AuIn2Ga2 in P4/mbm by DFT (r2SCAN) => plasma energy 7.23 eV, Fermi-surface rms average of vF 10.8 ×10⁵ m/s, resistivity–mean free path product (ρλ) 10.9 ×10⁻¹⁶ Ω m², smallest intraband plasma frequency 6.83 eV, highest plasma frequency ωp in any direction 7.97 eV, ρλ product along the best axis 9.18 ×10⁻¹⁶ Ω m²